Calculations on Ni2PbF9 (No. 5) with r2SCAN+U yield a nearest-neighbour Ni–F distance of 1.80 angstrom and a nearest-neighbour Pb–F distance of 2.07 angstrom.
With r²SCAN, we obtain for AgCu3 (No. 12) a shortest Cu–Cu bond length of 2.54 angstrom and a nearest-neighbour Cu–Ag distance of 2.64 angstrom.
Calculations on Cu2PtBa (No. 160) with r²SCAN yield a shortest Cu–Cu bond length of 2.53 angstrom, a nearest-neighbour Pt–Cu distance of 2.53 angstrom and a nearest-neighbour Ba–Cu distance of 2.97 angstrom.
Calculations on Sn2Ba3P4 (No. 15) with r2SCAN+rVV10 yield a nearest-neighbour Sn–P distance of 2.45 angstrom and a nearest-neighbour Ba–P distance of 3.16 angstrom.
With r²SCAN, we obtain for AlGaIr2 (No. 123) a nearest-neighbour Ir–Al distance of 2.60 angstrom and a nearest-neighbour Ir–Ga distance of 2.61 angstrom.
Calculations on PuBrCl2 (No. 9) with r2SCAN+rVV10 yield a nearest-neighbour Pu–Cl distance of 2.70 angstrom and a nearest-neighbour Pu–Br distance of 2.88 angstrom.
With r2SCAN+U, we obtain for RhNiSr2O6 (No. 14) a nearest-neighbour Rh–O distance of 1.93 angstrom, a nearest-neighbour Ni–O distance of 2.03 angstrom and a nearest-neighbour Sr–O distance of 2.54 angstrom.
Calculations on TeF4 (No. 19) with r2SCAN+rVV10 yield a nearest-neighbour Te–F distance of 1.85 angstrom.